Calculated properties

crystal & case & theory & remark & energy as two hydroxyls less that as the whole molecule [eV] \\
\hline
single H2O inserted as an intact molecule or an OH pair into a low-density (5.53 g/cm³) a-InGaZnO4 model & at a site beside a void where it rests at charge 0 as two hydroxyls, with O bonded to Zn at 1.92 Å, In at 2.13 Å, and O bonded to Zn at 1.89 Å, Zn at 1.93 Å & HSE06 (relaxed in HSE06) & a learned potential made the glass; not checked against measurements, and a related check on crystals missed; one site in one model & -0.29 \\